Within HSE06 on r2SCAN geometries, an O atom (bonded to 1 In and 2 Ga; 2.71 Å from the defect) at an O vacancy holding one H (charge +1; as H on metal; the missing O was bonded to 1 In, 1 Ga and 2 Zn; nearest metals Zn at 1.6 Å, In at 2.2 Å, Zn at 2.6 Å, Ga at 3.1 Å and In at 3.4 Å) in a-InGaZnO$_4$ cooled at a rate of 270 × 10¹² K/s (remark: such values missed their lab check; a learned potential made the glass; includes a lasting rearrangement of the glass) is found to have an electric quadrupole coupling constant C_Q of the O-17 nucleus of 5.33 MHz.
Within ωB97M-V//ωB97X-D3(BJ), the gas-phase dissociation SnMe2I2⁻ → SnMeI2⁻ + CH3 (remark: not checked against measurements) is found to have a dissociation energy at 0 K of 1.12 eV.
Titanium on an aluminum site at an antiphase domain boundary lying on (112) in NiAl (#221) (displacement vector 1/2[11$\bar{1}$]) was studied in DFT (r2SCAN), where its Bader charge on Ti at the site closest to the fault plane equals 1.30 e, its nearest-neighbour distance of Ti at the site closest to the fault plane equals 2.446 Å, its net atomic charge of Ti from Bader analysis, far from the fault equals 1.41 e, its nearest-neighbor distance of Ti far from the fault equals 2.483 Å and its relaxation volume far from the fault equals 3.5 Å^3.
Within DFT (r2SCAN), cleavage fracture on a (111) plane decorated with W_Cu substitutional defects in Cu (#225) (4.52 W atoms/nm² (1 per 4 primitive surface cells), charge-neutral supercell, cleaved between atomic layers 2.06 Å apart) is found to have an unrelaxed E$_{sep}$ (opening δ = 0.25 Å) of 0.304 J/m2, an unrelaxed E$_{sep}$ (opening δ = 0.45 Å) of 0.765 J/m2, an unrelaxed E$_{sep}$ (opening δ = 0.49 Å) of 0.862 J/m2, an unrelaxed E$_{sep}$ (opening δ = 0.65 Å) of 1.249 J/m2, an unrelaxed E$_{sep}$ (opening δ = 0.9 Å) of 1.791 J/m2 and an unrelaxed E$_{sep}$ (opening δ = 1.4 Å) of 2.559 J/m2.